With r2SCAN+rVV10, we obtain for the reaction GeH4(g) → GeH3* + H* (dissociative adsorption) at the two atoms of one dimer (bare Ge and bare Ge) on clean Ge(001)-2x1 with its in-plane lattice constant changed by +1.5% (surface cell area 2.64 nm²) a transition-state interatomic distance of the Ge–Ge bond made in the reaction of 2.90 Å, a d(H–Ge) at the TS (bond formed) of 1.70 Å, a d(Ge–H) at the TS (bond cleaved) of 1.81 Å and a lower bound on the size of the imaginary frequency along the reaction coordinate at the TS of 288 cm⁻¹.